Calculated properties

With mBEEF, we obtain for barium ruthenium lead sulfide (Ba2RuPbS6) [P4/mmm] a D(E) averaged from about 0.2 eV below to about 0.2 eV above EF of 0.410 states/eV per atom, a spin polarization near the Fermi level of -52.98 % and a largest local spin magnetic moment μ_spin of 2.020 Bohr magnetons.
With PBEsol, we obtain for Zr2NbSb [P4/mmm] a D(E) averaged from about 0.2 eV below to about 0.2 eV above EF of 0.601 states/eV per atom and an average Fermi velocity of 4.097 10⁵ m/s.
With LDA, we obtain for YCuGeS3 [P21/m] (remark: doubtful: it includes the strain energy of another functional's geometry) a formation enthalpy of -1.08 eV/atom.
Calculations on lanthanum nickel nitride (LaNi2N4) [I41/a] with PBEsol yield a second-order elastic constant C33 of 346.1 GPa, a second-order elastic constant C44 of 36.06 GPa, a Poisson's ratio (Hill) of 0.427, a longitudinal acoustic velocity (polycrystalline average) of 5.137 km s⁻¹, a transverse elastic wave velocity in the polycrystal of 1.837 km s⁻¹ and an elastic-constant Debye temperature TD of 277.8 K.
Calculations on InAlPAs [P3m1] (-1.5% uniaxial strain along [1-100]) with M11 yield a calculated min. direct gap of 5.687 eV.
Calculations on C2H6N10O2 [P-1] (at 4.5 GPa) with HSE06+D3 (remark: doubtful: two programs disagree under rVV10) yield a hole effective mass (harmonic mean over directions) of 2.759 m0.
With MS2, we obtain for strontium pyroniobate (Sr2Nb2O7) [C2/m] (remark: doubtful: it includes the strain energy of another functional's geometry) a formation enthalpy of -3.06 eV/atom.
Measurements on As2S3 (phase not stated) find a smallest direct gap of 2.9 eV (single crystal, 10 K, strong direct-transition edge, optical absorption). Calculations on orpiment (As2S3) [P21/c] with rev-vdW-DF2 yield a calculated min. direct gap of 1.857 eV.
With r2SCAN, we obtain for niobium molybdenum oxide (Nb2MoO8) [Cmm2] a hole effective mass (harmonic mean over directions) of 2.255 m0 and a median optical excitation energy of 5.594 eV.
With SCAN+rVV10, we obtain for LiNa3B4C4 [P-6m2] a formation enthalpy of -0.21 eV/atom.
With PBEsol, we obtain for the Co-Al compound Co7Al2 [P-3m1] (spins alternating (11-20) planes) a D(E) averaged from about 0.4 eV below to about 0.4 eV above EF of 1.666 states/eV per atom, a largest local spin magnetic moment μ_spin of 0.000 Bohr magnetons and an energy difference ΔE relative to the calculation started from ferromagnetic (FM) order of 27.23 meV per Co atom.
With r2SCAN, we obtain for the Ca-Pb-Al compound Ca5Pb4Al [P4/mmm] a calculated density of 6.066 g/cm³, an average distance from each atom to its closest neighbor of 3.336 Å, a unit cell dimension a of 3.734 Å, a unit-cell parameter c of 20.74 Å and a first-shell ⟨d⟩ at the Pb site of 3.522 Å.
Calculations on KRuS3 [R-3m] with PBEsol yield a cell volume per atom of 22.1 A^3/atom.
With PBEsol, we obtain for the Co-Cu-Ni-Al compound Co2Cu3NiAl6 [Pm] a D(E) averaged from about 0.4 eV below to about 0.4 eV above EF of 0.392 states/eV per atom.
With PBEsol, we obtain for sodium lithium zinc telluride (NaLiZnTe2) [P3m1] (+3% biaxial strain in the (0001) plane) a hole effective mass (harmonic mean over directions) of 0.346 m0, a strain energy per atom of 8.742 meV atom⁻¹ and an average of the two in-plane principal stresses (tension taken as positive) of 1.835 GPa.
Calculations on the Ir-Pt-Al compound Ir2PtAl3 [P4/mmm] with LDA yield a cell volume per atom of 13.5 A^3/atom.
Calculations on vanadium monoboride (VB) [Pnma] (on the lattice of MnB) with r2SCAN yield a D(E) averaged from about 0.2 eV below to about 0.2 eV above EF of 0.218 states/eV per atom.
With optB88-vdW, we obtain for Hg2Sn2SeTe3 [R-3m] a D(E) averaged from about 0.2 eV below to about 0.2 eV above EF of 0.297 states/eV per atom.
As measured, unstrained BiAsO4 (tetrarooseveltite, scheelite type, I41/a) has a refractive index of 2.2 (at 589 nm, mean index). With HSE06, we obtain for BiAsO4 [I41/amd] (on the lattice of BiTaO4) a strong-absorption onset (α = 10 μm⁻¹) of 4.601 eV, a reflectance at 589 nm of 11.84 %, an index of refraction n for 589 nm light of 2.049, an Im(ñ) at 589 nm of 0.000, an index of refraction n for 193 nm light of 2.122 and an Im(ñ) at 193 nm of 1.125.
With r2SCAN, we obtain for barium bismuth tantalum oxide (Ba2BiTaO6) [C2/m] a cell volume per atom of 15.8 A^3/atom.
Calculations on C14H10 [P21] with rVV10 yield a calculated min. direct gap of 2.690 eV.
Calculations on Cr2Zr3C2N3 [R3m] with MACE-MPA-0 (machine-learned potential) yield a cell volume per atom of 11.0 A^3/atom.
With vdW-DF-cx, we obtain for strontium titanium oxide (Sr4Ti4O11) [Amm2] a D(E) averaged from about 0.4 eV below to about 0.4 eV above EF of 0.272 states/eV per atom, a spin polarization near the Fermi level of 18.33 % and a largest local spin magnetic moment μ_spin of 0.455 Bohr magnetons.
Calculations on the Y-Zn-Ga compound YZn2Ga2 [I4/mmm] with PBEsol yield a formation enthalpy of -0.45 eV/atom.